Calculated properties

tetragonal perovskite KCrF3 was studied in r²SCAN, where its net magnetic moment μ equals 0.80 μB/atom.

Within PBEsol, Co2SiGe in P4/mmm (+1% uniaxial deformation along [110]) is found to have a net magnetic moment μ of 0.29 μB/atom.

TaTi4N5 in P-6m2 was studied in PBE, where its net magnetic moment μ equals 0.22 μB/atom.

Within PBE+U, Ca4Cr6WO16 in C2 is found to have a net magnetic moment μ of 0.00 μB/atom.

L21 ZnCo2Ge was studied in vdW-DF-cx, where its net magnetic moment μ equals 0.03 μB/atom.

KNi3Sn3 in Pmmn was studied in PBE, where its net magnetic moment μ equals 0.00 μB/atom.

Gd2AgC10 in Cmmm was studied in PBE+U, where its net magnetic moment μ equals 0.00 μB/atom.

MnAuSb in F-43m was studied in PBE (remark: not the ground state), where its net magnetic moment μ equals 1.54 μB/atom.

FePtNi2 in Pmmm was studied in PBEsol, where its net magnetic moment μ equals 1.07 μB/atom.

Within PBE, MnPdPtNi in Pmmm (remark: doubtful) is found to have a net magnetic moment μ of 1.19 μB/atom.

Within PBEsol, Cr4C3N in Pm-3m (remark: not the ground state) is found to have a net magnetic moment μ of 0.63 μB/atom.

Mn5FeSn2 in Amm2 was studied in PBEsol, where its net magnetic moment μ equals 1.22 μB/atom.